[r2SCAN+rVV10 with HSE06 band edges] LaB6(111)/NaBiO3(0001) Schottky contact (remark: this method failed a lab check: a barrier's change between two metals on one substrate): Schottky barrier Φn = -0.826 eV, Schottky barrier Φp = 3.46 eV